DFT results

Formula & Case & Theory & Remark & Result \\
\hline
wurtzite GaN & nitrogen vacancy neighboring a beryllium-on-gallium substitution, charge +1, spin 1/2, about C3v symmetry, nucleus: N with 1 Be at 1.71 Å and 3 Ga at 1.94 to 1.97 Å, 3.3 Å from the atom with the most spin, mean of 3 alike & r2SCAN on HSE06 geometries & this charge is never the stable one & ¹⁴N NQCC -0.85 MHz; spin-up minus spin-down electron count in the atom's Voronoi cell 0.008 electrons \\
monolayer HfSSe on monolayer GaSe, S-Hf-Se from the bottom, in AbbA BaC stacking & stacking notation starts at the bottom, capitals mark anions, common in-plane lattice imposed on the layers & rev-vdW-DF2 & not checked against measurements & VBM relative to the vacuum level above -6.035 eV; CB edge position vs. top vacuum level -5.191 eV \\